First-principles data

compound; space group; system; theory; remark; result
amorphous In-Ga-Zn oxide (In:Ga:Zn = 2:3:1); -; "In atom (bonded to 6 O; 3.12 Å from the defect) at an O vacancy with one H 6.0 Å away (charge -1; as H on metal; the missing O was bonded to 1 In and 2 Ga; the metals nearest to the vacant site are In at 2.0 Å, Zn at 2.3 Å, Ga at 2.5 Å, Ga at 3.0 Å and In at 3.1 Å)"; r2SCAN; "such values missed their lab check, which had only other elements; a learned potential made the glass; it may ionize in a larger cell; metals trap two of the electrons, and in HSE06 such forms are almost never as stable as charge +1"; "¹¹⁵In NMR quadrupolar coupling parameter C_Q 226 MHz; η_Q 0.47"
diamond cubic Si; Fd-3m; N on Si's site next to interstitial C, net spin 0 μB at charge +1 and 1 μB at charge 0; HISS + one-dimensional multiphonon theory with HSE06 coupling; "the carrier changes its orbital on the way; such values missed their lab check badly, and real capture can be far faster"; direct multiphonon-emission cross section for valence-band hole capture at 300 K, q = 0 3e-16 cm²